Calculated properties

Q: What does PET-MAD, on structures that it relaxed and DFT didn't give for a (10-14)-oriented surface of magnesium chromium nitride MgCrN2 in R-3m, rhombohedral (remark: on (10−14), next to Cr and N)?
A: The Ea(H2(g) dissociative adsorption, MLIP//MLIP) is 0.95 eV, the ETS for H2 dissociation (relaxed and evaluated with an ML potential) is 0.95 eV and the MLIP energy of adjacent coadsorbed H2 fragments (MLIP-relaxed structures) is 0.86 eV.

Q: What does HSE06+D3 give for Te2SO7 in Pmn21?
A: The magnetization M is 0.00 μB/atom.

Q: What does DFT (r2SCAN) give for the lutetium zinc gallium oxide LuZnGaO4 in C2/m, monoclinic?
A: The magnetization M is 0.00 μB/atom.

Task: estimate the DFT (r2SCAN) result for a (100)-oriented surface of FeCo5Ga6 intermetallic in Immm, orthorhombic.
Answer: surface formation energy 1.55 J m⁻²

Q: What does DFT (r2SCAN) give for the (112) surface of Mn4Fe3Al in Pmmm?
A: The surface formation energy is 1.92 J m⁻².

Task: estimate the DFT (r2SCAN) result for a dilute Hf solute in Ti8CN7 in Fm-3m.
Answer: solution enthalpy ΔH_sol of hafnium -1.99 eV, enthalpy of solution of Hf at saturation 0.32 eV and volume change per Hf solute atom 5.0 Å^3

Q: What does DFT (r2SCAN) give for Y2Zn2Te in P-6m2?
A: The atomic volume is 24.4 Å^3/atom.

Q: What does r2SCAN+U give for double perovskite Ca2FeO6W?
A: The maximum local magnetic moment is 3.44 μ_B, the net magnetization is 0.00 T and the FM stabilisation energy against the most favourable competing order is -7 meV per magnetic atom.